## vertical MoSeTe/ZrS2 heterostructure of monolayers
r2SCAN+rVV10 with HSE06 band edges results
remark: unreliable, as it has next to no gap; this method failed a lab check: barrier for holes
barrier height for holes going from the bottom layer to the top layer: -1.605 eV

## CdI2 on GaSe
r2SCAN+rVV10 with HSE06 band edges results
remark: this method failed a lab check: barrier for holes
barrier height for holes going from the bottom layer to the top layer: 0.330 eV